gas-phase reaction TiH2 → TiH + H by a collision-limit estimate on ωB97M(2)//PBE0-D3(BJ) (remark: not checked against measurements) -> log10 of the upper-bound first-order rate constant (s⁻¹) in the high-pressure limit at 200 °C -13.4, log10 of the upper-bound first-order rate constant (s⁻¹) in the high-pressure limit at 300 °C -8.3, log10 of the upper-bound first-order rate constant (s⁻¹) in the high-pressure limit at 400 °C -4.7
the gas-phase reaction NiMe2(tmeda) → NiMe(tmeda) + Me, tmeda: tetramethylethylenediamine by a collision-limit estimate on r²SCAN-D4//PBE0-D3(BJ) (remark: not checked against measurements) -> log10 of the upper-bound first-order rate constant (s⁻¹) in the high-pressure limit at 200 °C -3.1, log10 of the upper-bound first-order rate constant (s⁻¹) in the high-pressure limit at 300 °C 0.9, log10 of the upper-bound first-order rate constant (s⁻¹) in the high-pressure limit at 400 °C 3.7
the gas-phase reaction Ru(PhEt)(C4H6) → Ru(PhEt) + butadiene, C4H6: butadiene, PhEt: ethylbenzene by a collision-limit estimate on ωB97M-V//PBE0-D3(BJ) (remark: not checked against measurements; unsure, as CCSD(T) disagrees) -> log10 of the upper-bound first-order rate constant (s⁻¹) in the high-pressure limit at 200 °C -16.3, log10 of the upper-bound first-order rate constant (s⁻¹) in the high-pressure limit at 300 °C -9.8, log10 of the upper-bound first-order rate constant (s⁻¹) in the high-pressure limit at 400 °C -5.2
the gas-phase reaction [ZnH(SMe)]2 → 2 ZnH(SMe) by a collision-limit estimate on r²SCAN-D4//PBE0-D3(BJ) (remark: not checked against measurements) -> log10 of the upper-bound first-order rate constant (s⁻¹) in the high-pressure limit at 200 °C 5.4, log10 of the upper-bound first-order rate constant (s⁻¹) in the high-pressure limit at 300 °C 7.7, log10 of the upper-bound first-order rate constant (s⁻¹) in the high-pressure limit at 400 °C 9.3
gas-phase reaction Cu(hfac)(NCMe) → Cu(hfac) + MeCN, NCMe: acetonitrile, hfac: hexafluoroacetylacetonato by a collision-limit estimate on PBE0-D3(BJ) (remark: not checked against measurements) -> log10 of the upper-bound first-order rate constant (s⁻¹) in the high-pressure limit at 200 °C 1.0, log10 of the upper-bound first-order rate constant (s⁻¹) in the high-pressure limit at 300 °C 3.7, log10 of the upper-bound first-order rate constant (s⁻¹) in the high-pressure limit at 400 °C 5.6
gas-phase reaction HfF(OH)3 → Hf(OH)3 + F by a collision-limit estimate on r²SCAN-D4//PBE0-D3(BJ) (remark: not checked against measurements) -> log10 of the upper-bound first-order rate constant (s⁻¹) in the high-pressure limit at 200 °C -56.2, log10 of the upper-bound first-order rate constant (s⁻¹) in the high-pressure limit at 300 °C -43.5, log10 of the upper-bound first-order rate constant (s⁻¹) in the high-pressure limit at 400 °C -34.7
gas-phase reaction Mg(thd)2 → Mg(thd) + thd, thd: 2,2,6,6-tetramethyl-3,5-heptanedionato by a collision-limit estimate on PBE0-D3(BJ) (remark: not checked against measurements) -> log10 of the upper-bound first-order rate constant (s⁻¹) in the high-pressure limit at 200 °C -35.1, log10 of the upper-bound first-order rate constant (s⁻¹) in the high-pressure limit at 300 °C -25.1, log10 of the upper-bound first-order rate constant (s⁻¹) in the high-pressure limit at 400 °C -18.0
gas-phase reaction Hf(OMe)4(PMe3) → Hf(OMe)4 + PMe3 by a collision-limit estimate on PBE0-D3(BJ) (remark: not checked against measurements) -> log10 of the upper-bound first-order rate constant (s⁻¹) in the high-pressure limit at 200 °C 11.7, log10 of the upper-bound first-order rate constant (s⁻¹) in the high-pressure limit at 300 °C 12.7
gas-phase reaction GeHF3 → GeHF2 + F by a collision-limit estimate on r²SCAN-D4//PBE0-D3(BJ) (remark: not checked against measurements) -> log10 of the upper-bound first-order rate constant (s⁻¹) in the high-pressure limit at 200 °C -39.9, log10 of the upper-bound first-order rate constant (s⁻¹) in the high-pressure limit at 300 °C -29.9, log10 of the upper-bound first-order rate constant (s⁻¹) in the high-pressure limit at 400 °C -22.8
gas-phase reaction InF3(OMe2) → InF3 + Me2O by a collision-limit estimate on ωB97M(2)//PBE0-D3(BJ) (remark: not checked against measurements) -> log10 of the upper-bound first-order rate constant (s⁻¹) in the high-pressure limit at 200 °C 4.3, log10 of the upper-bound first-order rate constant (s⁻¹) in the high-pressure limit at 300 °C 6.6, log10 of the upper-bound first-order rate constant (s⁻¹) in the high-pressure limit at 400 °C 8.2
the gas-phase reaction SiH3(OEt) → SiH2(OEt) + H by a collision-limit estimate on CCSD(T)//PBE0-D3(BJ) (remark: not checked against measurements) -> log10 of the upper-bound first-order rate constant (s⁻¹) in the high-pressure limit at 200 °C -25.7, log10 of the upper-bound first-order rate constant (s⁻¹) in the high-pressure limit at 300 °C -18.2, log10 of the upper-bound first-order rate constant (s⁻¹) in the high-pressure limit at 400 °C -13.0
gas-phase reaction SiH2I2 → SiH2I + I by a collision-limit estimate on r²SCAN-D4//PBE0-D3(BJ) (remark: not checked against measurements) -> log10 of the upper-bound first-order rate constant (s⁻¹) in the high-pressure limit at 200 °C -14.5, log10 of the upper-bound first-order rate constant (s⁻¹) in the high-pressure limit at 300 °C -9.1, log10 of the upper-bound first-order rate constant (s⁻¹) in the high-pressure limit at 400 °C -5.2
the gas-phase reaction SnCl2(OiPr)2 → SnCl2(OiPr) + OiPr by a collision-limit estimate on ωB97M(2)//PBE0-D3(BJ) (remark: not checked against measurements) -> log10 of the upper-bound first-order rate constant (s⁻¹) in the high-pressure limit at 200 °C -14.8, log10 of the upper-bound first-order rate constant (s⁻¹) in the high-pressure limit at 300 °C -8.6, log10 of the upper-bound first-order rate constant (s⁻¹) in the high-pressure limit at 400 °C -4.2
gas-phase reaction YCp3(AsH3) → YCp3 + AsH3 by a collision-limit estimate on PBE0-D3(BJ) (remark: not checked against measurements) -> log10 of the upper-bound first-order rate constant (s⁻¹) in the high-pressure limit at 200 °C 12.8
gas-phase reaction AlMe2(NHMe) → AlMe2 + NHMe by a collision-limit estimate on PBE0-D3(BJ) (remark: not checked against measurements) -> log10 of the upper-bound first-order rate constant (s⁻¹) in the high-pressure limit at 200 °C -25.7, log10 of the upper-bound first-order rate constant (s⁻¹) in the high-pressure limit at 300 °C -18.0, log10 of the upper-bound first-order rate constant (s⁻¹) in the high-pressure limit at 400 °C -12.5
the gas-phase reaction GaHEt2 → GaHEt + Et by a collision-limit estimate on PBE0-D3(BJ) (remark: not checked against measurements) -> log10 of the upper-bound first-order rate constant (s⁻¹) in the high-pressure limit at 200 °C -11.2, log10 of the upper-bound first-order rate constant (s⁻¹) in the high-pressure limit at 300 °C -5.8, log10 of the upper-bound first-order rate constant (s⁻¹) in the high-pressure limit at 400 °C -1.9
gas-phase reaction Si(CF3)Cl3 → SiCl3 + CF3 by a collision-limit estimate on ωB97M(2)//PBE0-D3(BJ) (remark: not checked against measurements) -> log10 of the upper-bound first-order rate constant (s⁻¹) in the high-pressure limit at 200 °C -19.8, log10 of the upper-bound first-order rate constant (s⁻¹) in the high-pressure limit at 300 °C -12.9, log10 of the upper-bound first-order rate constant (s⁻¹) in the high-pressure limit at 400 °C -8.1
gas-phase reaction Fe(C6H6)(cod) → Fe(cod) + C6H6, cod: 1,5-cyclooctadiene by a collision-limit estimate on PBE0-D3(BJ) (remark: not checked against measurements; a ground state's spin is unsure) -> log10 of the upper-bound first-order rate constant (s⁻¹) in the high-pressure limit at 200 °C 4.4, log10 of the upper-bound first-order rate constant (s⁻¹) in the high-pressure limit at 300 °C 7.2, log10 of the upper-bound first-order rate constant (s⁻¹) in the high-pressure limit at 400 °C 9.1
gas-phase reaction WF2Cl4 → WF2Cl3 + Cl by a collision-limit estimate on r²SCAN-D4//PBE0-D3(BJ) (remark: not checked against measurements) -> log10 of the upper-bound first-order rate constant (s⁻¹) in the high-pressure limit at 200 °C -11.9, log10 of the upper-bound first-order rate constant (s⁻¹) in the high-pressure limit at 300 °C -6.7, log10 of the upper-bound first-order rate constant (s⁻¹) in the high-pressure limit at 400 °C -3.1
gas-phase reaction S(OEt)2 → S(OEt) + OEt by a collision-limit estimate on ωB97M(2)//PBE0-D3(BJ) (remark: not checked against measurements) -> log10 of the upper-bound first-order rate constant (s⁻¹) in the high-pressure limit at 200 °C -9.5, log10 of the upper-bound first-order rate constant (s⁻¹) in the high-pressure limit at 300 °C -4.2, log10 of the upper-bound first-order rate constant (s⁻¹) in the high-pressure limit at 400 °C -0.6
the gas-phase reaction Cu(EtCp) → Cu + EtCp by a collision-limit estimate on r²SCAN-D4//PBE0-D3(BJ) (remark: not checked against measurements) -> log10 of the upper-bound first-order rate constant (s⁻¹) in the high-pressure limit at 200 °C -6.0, log10 of the upper-bound first-order rate constant (s⁻¹) in the high-pressure limit at 300 °C -2.1, log10 of the upper-bound first-order rate constant (s⁻¹) in the high-pressure limit at 400 °C 0.7
the gas-phase reaction BiMe → Bi + Me by a collision-limit estimate on ωB97M(2)//PBE0-D3(BJ) (remark: not checked against measurements) -> log10 of the upper-bound first-order rate constant (s⁻¹) in the high-pressure limit at 200 °C -3.0, log10 of the upper-bound first-order rate constant (s⁻¹) in the high-pressure limit at 300 °C 0.3, log10 of the upper-bound first-order rate constant (s⁻¹) in the high-pressure limit at 400 °C 2.6
gas-phase reaction NbOBr3 → NbOBr2 + Br by a collision-limit estimate on ωB97M-V//PBE0-D3(BJ) (remark: not checked against measurements) -> log10 of the upper-bound first-order rate constant (s⁻¹) in the high-pressure limit at 200 °C -21.1, log10 of the upper-bound first-order rate constant (s⁻¹) in the high-pressure limit at 300 °C -14.4, log10 of the upper-bound first-order rate constant (s⁻¹) in the high-pressure limit at 400 °C -9.7
gas-phase reaction SnF4(PH3) → SnF4 + PH3 by a collision-limit estimate on ωB97M(2)//PBE0-D3(BJ) (remark: not checked against measurements) -> log10 of the upper-bound first-order rate constant (s⁻¹) in the high-pressure limit at 200 °C 11.0, log10 of the upper-bound first-order rate constant (s⁻¹) in the high-pressure limit at 300 °C 12.0, log10 of the upper-bound first-order rate constant (s⁻¹) in the high-pressure limit at 400 °C 12.7
the gas-phase reaction Al(OEt)3 → Al(OEt)2 + OEt by a collision-limit estimate on ωB97M-V//PBE0-D3(BJ) (remark: not checked against measurements) -> log10 of the upper-bound first-order rate constant (s⁻¹) in the high-pressure limit at 200 °C -32.3, log10 of the upper-bound first-order rate constant (s⁻¹) in the high-pressure limit at 300 °C -23.0, log10 of the upper-bound first-order rate constant (s⁻¹) in the high-pressure limit at 400 °C -16.4
gas-phase reaction Al(hmds)3 → Al(hmds)2 + hmds, hmds: bis(trimethylsilyl)amido by a collision-limit estimate on ωB97M-V//PBE0-D3(BJ) (remark: not checked against measurements) -> log10 of the upper-bound first-order rate constant (s⁻¹) in the high-pressure limit at 200 °C -29.8, log10 of the upper-bound first-order rate constant (s⁻¹) in the high-pressure limit at 300 °C -20.4, log10 of the upper-bound first-order rate constant (s⁻¹) in the high-pressure limit at 400 °C -13.8
gas-phase reaction ScCl3(thf) → ScCl3 + THF, thf: tetrahydrofuran by a collision-limit estimate on ωB97M-V//PBE0-D3(BJ) (remark: not checked against measurements) -> log10 of the upper-bound first-order rate constant (s⁻¹) in the high-pressure limit at 200 °C 0.3, log10 of the upper-bound first-order rate constant (s⁻¹) in the high-pressure limit at 300 °C 3.4, log10 of the upper-bound first-order rate constant (s⁻¹) in the high-pressure limit at 400 °C 5.6
the gas-phase reaction SiH3(CF3) → SiH2(CF3) + H by a collision-limit estimate on PBE0-D3(BJ) (remark: not checked against measurements) -> log10 of the upper-bound first-order rate constant (s⁻¹) in the high-pressure limit at 200 °C -23.5, log10 of the upper-bound first-order rate constant (s⁻¹) in the high-pressure limit at 300 °C -16.4, log10 of the upper-bound first-order rate constant (s⁻¹) in the high-pressure limit at 400 °C -11.4
gas-phase reaction InMe2 → InMe + Me by a collision-limit estimate on CCSD(T)//PBE0-D3(BJ) (remark: not checked against measurements) -> log10 of the upper-bound first-order rate constant (s⁻¹) in the high-pressure limit at 200 °C 5.4, log10 of the upper-bound first-order rate constant (s⁻¹) in the high-pressure limit at 300 °C 7.3, log10 of the upper-bound first-order rate constant (s⁻¹) in the high-pressure limit at 400 °C 8.7
gas-phase reaction CHI3 → CI3 + H by a collision-limit estimate on PBE0-D3(BJ) (remark: not checked against measurements) -> log10 of the upper-bound first-order rate constant (s⁻¹) in the high-pressure limit at 200 °C -23.4, log10 of the upper-bound first-order rate constant (s⁻¹) in the high-pressure limit at 300 °C -16.3, log10 of the upper-bound first-order rate constant (s⁻¹) in the high-pressure limit at 400 °C -11.4
gas-phase reaction GaEtCl2 → GaEtCl + Cl by a collision-limit estimate on PBE0-D3(BJ) (remark: not checked against measurements) -> log10 of the upper-bound first-order rate constant (s⁻¹) in the high-pressure limit at 200 °C -28.7, log10 of the upper-bound first-order rate constant (s⁻¹) in the high-pressure limit at 300 °C -20.6, log10 of the upper-bound first-order rate constant (s⁻¹) in the high-pressure limit at 400 °C -14.9
gas-phase reaction LaCp2(OEt) → LaCp2 + OEt by a collision-limit estimate on CCSD(T)//PBE0-D3(BJ) (remark: not checked against measurements; a large T1 diagnostic) -> log10 of the upper-bound first-order rate constant (s⁻¹) in the high-pressure limit at 200 °C -34.8, log10 of the upper-bound first-order rate constant (s⁻¹) in the high-pressure limit at 300 °C -25.5, log10 of the upper-bound first-order rate constant (s⁻¹) in the high-pressure limit at 400 °C -19.0